Calculated properties

Formula  Space group  System  Functional  Remark  Result
HfO2/GaN(0001) interface  -  N atom (bonded to 3 Ga at 1.85 to 1.86 Å; 0.0 Å from the defect's centre; 1.1 Å into the GaN from the interface at the N face (000-1) of GaN) at an N dangling bond (backed by three Ga) (charge -1; 1.1 Å into the GaN from the interface at the N face (000-1) of GaN) in a stack  HSE06  one small model of the interface  q_IAO(N) in the ground state -0.93 e
monoclinic gallium oxide  -  Ca_{Ga}–Zn_{Ga} complex, charge -1, spin 1/2, on the Ga site with 4 O at a mean 1.84 Å and the Ga site with 6 O at a mean 2.00 Å, about C1 symmetry, nucleus: O with 3 Ga at 1.86 to 1.98 Å, 2.98 Å from the atom with the most spin  r2SCAN on HSE06 geometries  -  e²qQ/h for ¹⁷O 5.37 MHz; N↑ − N↓ in the atom's Voronoi cell 0.030 electrons
interstitial H in amorphous In-Si oxide (In:Si = 5:1)  -  charge +1, as a hydroxyl whose O is bonded to In at 2.23 Å, In at 2.31 Å, In at 2.44 Å, with the next O 2.5 Å from H  r2SCAN  a learned potential made the glass; this method's wavenumbers just missed their lab check  harmonic wavenumber of the O–H stretching mode 3701 cm^-1; oxygen–hydrogen bond length 0.969 Å; Bader atomic charge of H 0.58 e
amorphous In-Ga-Zn oxide (In:Ga:Zn = 3:2:1)  -  O atom (neighbours Ga at 1.88 Å (which has 4 O), Zn at 2.07 Å (4 O), In at 2.10 Å (4 O), Zn at 2.49 Å (5 O); 2.48 Å from the defect) at an O vacancy (charge +2; the missing O was bonded to 1 In, 1 Ga and 2 Zn; nearest metals In at 2.2 Å, Zn at 2.3 Å, Ga at 2.5 Å, Zn at 2.6 Å and In at 3.6 Å)  r2SCAN  not checked against measurements; a learned potential made the glass; includes a lasting rearrangement of the glass; without the cell's charged background, about 0.2 eV higher per unit of positive charge; with the core hole its sign may differ  O 1s BE shift (initial state only) vs. mean O BE of the defect-free film 1.26 eV; initial-state oxygen 1s core-electron binding energy minus that of the same atom without the defect 0.71 eV
Cl loss from SiH2Cl2* to give SiH2Cl* and Cl* on the Si-terminated (112) facet of tetragonal-phase WSi2 already carrying 18.5 W adatoms per nm²  -  slab area 1.24 × 10⁻¹⁴ cm² per cell  harmonic transition-state theory on optB88-vdW//rev-vdW-DF2  the same calculation in rev-vdW-DF2 missed its lab check on clean surfaces' barriers; the layer is metastable; only an estimate, as no saddle converged; further bonds break past the saddle  log10 of the reactive sticking coefficient at 300 °C 0.0
galena (lead sulfide)  -  Mn_{Pb}  HSE06  this method missed its lab check  only thermodynamically stable charge state 0.00 e
monoclinic HfO2(-111) hydroxylated to 2.3 bridged and 2.3 terminal OH groups/nm²  -  surface Hf atom (bonded to 6 O and H, and to C of the adsorbate; 1.6 Å below the adsorbate-free surface's top heavy atom) beside intact adsorbed HfCp2Me2, coverage 0.76 × 10¹⁴ cm⁻²  r2SCAN+rVV10  -  minimum Hf–O bond length 2.03 Å; distance from Hf to its farthest bonded O neighbor 2.22 Å; d_Hf-H 2.35 Å; distance from surface Hf to the bonded C atom of the adsorbate 2.78 Å
initially bare Al(100), after adsorbing 3.1 Br per nm²  -  removal of one surface atom as AlBr(g), 1.27 nm² cell  r2SCAN+rVV10  not checked against measurements; a rebuilt layer, which a real surface needn't reach; an upper bound  ΔE_rem (minimum over sites found, any ligands supplied by the surface) 2.37 eV
orthorhombic Sb2Se3  Pnma  interstitial Al  r2SCAN+rVV10  -  nearest-neighbour Al–Se distance, charge state +3 2.36 Å; nearest-neighbour Al–Se distance, charge state +1 2.37 Å
alpha-Al2O3  R-3c  N on O's site next to interstitial Cu, charge +1, spin 1/2, about C1 symmetry, nucleus: O with 4 Al at 1.92 to 2.09 Å and 1 Cu at 2.04 Å, 2.04 Å from the atom with the most spin, mean of 2 alike  r2SCAN on HSE06 geometries  -  e²qQ/h for ¹⁷O 1.74 MHz; N↑ − N↓ in the atom's Voronoi cell 0.032 electrons
amorphous In-Ga-Zn oxide (In:Ga:Zn = 1:1:4)  -  O atom (bonded to 4 Zn; 3.44 Å from the defect) at an O vacancy (charge 0; the missing O was bonded to 4 Zn; nearest metals Zn at 1.6 Å, Zn at 1.9 Å, Zn at 1.9 Å, Zn at 3.0 Å and In at 3.6 Å)  r2SCAN  such values missed their lab check; a learned potential made the glass  ¹⁷O quadrupolar coupling constant C_Q 2.23 MHz; electric field gradient asymmetry parameter 0.50
reaction Si3H8* → SiH3SiH2* + SiH3* on Si-terminated C54-TiSi2(111) precovered with 3.9 (Cp) per nm²  -  slab area 1.82 × 10⁻¹⁴ cm² per cell  harmonic transition-state theory on rev-vdW-DF2  this method missed its lab check on clean surfaces' barriers; it may split as it lands; the layer has a lower arrangement that the search missed; the saddle has no imaginary mode on a rigid slab; the layer rearranges into a higher form than its reference, and a lower one may exist; DFT didn't follow the whole path  log₁₀ of the forward rate constant k_f (s⁻¹) at 200 °C -14.2; log₁₀ of the forward rate constant k_f (s⁻¹) at 300 °C -10.1; log₁₀ of the forward rate constant k_f (s⁻¹) at 400 °C -7.2